Relaxed structures from a DFT study of Ge on Al's site next to Li on Al's site in AlN (P63mc)

They can include metastable forms, forms that only their symmetry keeps from distorting, and reference structures, such as a clean host or a free molecule. Many lattices were held, and may come from another functional. Learned potentials proposed many of the starting structures, and made any amorphous part.

A supercell with the defect (78 Al, 1 Ge, 1 Li and 80 N atoms, net moment 1 μB), relaxed in HSE06:
160
Lattice="-12.4285 0 0 6.2142 -5.3817 9.9579 -1.5536 13.4542 0" pbc="T T T"
Al -12.446 1.805 0.013
Al -9.3 1.803 0.012
Al -6.214 1.794 0.011
Al -3.113 1.794 0.001
Al -10.874 4.491 0.005
Al -7.768 4.487 0.004
Al -4.66 4.485 0
Al -12.429 7.176 0.009
Al -9.321 7.182 0.01
Al -6.217 7.177 0.004
Al -3.107 7.176 0.001
Al -1.55 9.844 0.011
Al -7.771 9.867 0.01
Al -4.664 9.864 0.005
Ge -12.435 12.562 0.048
Al -6.22 12.551 0.009
Al -3.126 12.564 0.014
Al -10.877 9.838 0.058
Al -9.298 12.573 0.058
N -4.643 -0.903 1.903
N -1.569 -0.902 1.902
N -10.984 -0.832 1.867
N -7.673 -0.837 1.895
N -9.323 1.801 1.901
N -6.204 1.816 1.905
N -3.107 1.792 1.899
N -0.009 1.815 1.901
N -10.875 4.487 1.902
N -7.765 4.483 1.902
N -4.656 4.49 1.899
N -1.561 4.483 1.897
N -9.307 7.157 1.906
N -6.211 7.173 1.905
N -3.109 7.176 1.899
N -0.017 7.155 1.904
N -10.879 9.751 1.895
N -7.762 9.862 1.906
N -4.66 9.861 1.904
N -1.559 9.864 1.9
Li -10.859 11.651 2.304
Al -10.879 0.911 2.489
Al -7.758 0.887 2.485
Al -4.665 0.891 2.484
Al -1.554 0.896 2.488
Al -9.321 3.592 2.49
Al -6.208 3.594 2.49
Al -3.109 3.585 2.488
Al -0.004 3.601 2.49
Al -10.875 6.287 2.486
Al -7.764 6.275 2.491
Al -4.658 6.28 2.488
Al -1.561 6.274 2.49
Al -9.335 8.973 2.483
Al -6.218 8.97 2.49
Al -3.107 8.968 2.491
Al 0.014 8.967 2.485
Al -7.78 11.67 2.482
Al -4.665 11.655 2.492
Al -1.563 11.657 2.49
N -6.198 -1.797 4.396
N -3.103 -1.797 4.395
N -0.005 -1.793 4.389
N -7.762 0.915 4.396
N -4.659 0.896 4.39
N -1.553 0.897 4.39
N 1.549 0.904 4.388
N -9.322 3.589 4.392
N -6.209 3.595 4.393
N -3.108 3.586 4.389
N -0.002 3.593 4.39
N -7.763 6.273 4.396
N -4.658 6.279 4.391
N -1.561 6.274 4.392
N 1.553 6.279 4.392
N -9.31 8.957 4.397
N -6.211 8.968 4.396
N -3.106 8.969 4.393
N -0.012 8.956 4.396
N -9.32 -1.794 4.637
Al -7.712 -0.865 4.972
Al -4.652 -0.897 4.977
Al -1.559 -0.896 4.979
Al 1.503 -0.867 4.993
Al -9.319 1.796 4.979
Al -6.207 1.803 4.976
Al -3.108 1.794 4.978
Al -0.006 1.803 4.978
Al -7.766 4.48 4.976
Al -4.657 4.487 4.979
Al -1.558 4.483 4.98
Al 1.552 4.486 4.978
Al -9.318 7.167 4.973
Al -6.21 7.173 4.97
Al -3.107 7.175 4.98
Al -0.008 7.165 4.977
Al 1.553 9.801 4.973
Al -7.767 9.866 4.974
Al -4.658 9.865 4.977
Al -1.553 9.863 4.98
N -6.212 -3.59 6.882
N -3.107 -3.588 6.88
N -0.001 -3.588 6.88
N 3.107 -3.597 6.883
N -7.762 -0.894 6.881
N -4.657 -0.895 6.88
N -1.553 -0.897 6.88
N 1.548 -0.893 6.888
N -6.211 1.796 6.878
N -3.107 1.794 6.878
N -0.001 1.795 6.878
N 3.106 1.795 6.88
N -7.768 4.482 6.879
N -4.659 4.489 6.882
N -1.555 4.483 6.877
N 1.552 4.483 6.879
N -9.32 7.171 6.881
N -6.212 7.173 6.877
N -3.111 7.174 6.883
N -0.003 7.171 6.88
Al -7.766 6.276 7.438
Al -6.211 8.968 7.438
Al -6.208 -1.794 7.465
Al -3.106 -1.792 7.468
Al -0.006 -1.797 7.476
Al 3.109 -1.795 7.461
Al -7.766 0.904 7.468
Al -4.659 0.9 7.471
Al -1.555 0.899 7.47
Al 1.552 0.905 7.474
Al -6.211 3.588 7.47
Al -3.106 3.588 7.472
Al -0.003 3.589 7.471
Al 3.105 3.589 7.466
Al -4.66 6.278 7.461
Al -1.556 6.275 7.472
Al 1.55 6.276 7.466
Al -3.106 8.968 7.471
Al -0.007 8.964 7.471
Al 3.111 8.965 7.467
N -4.66 -4.5 9.361
N -1.556 -4.48 9.364
N 1.551 -4.488 9.371
N 4.663 -4.487 9.37
N -6.21 -1.796 9.366
N -3.111 -1.796 9.369
N -0.001 -1.792 9.371
N 3.108 -1.795 9.363
N -4.66 0.901 9.371
N -1.554 0.898 9.369
N 1.554 0.9 9.371
N 4.66 0.898 9.366
N -6.219 3.589 9.363
N -3.107 3.594 9.364
N -0.001 3.588 9.37
N 3.108 3.595 9.367
N -7.753 6.286 9.36
N -4.683 6.292 9.388
N -1.559 6.274 9.363
N 1.557 6.276 9.366
Al 4.659 -0.895 9.956
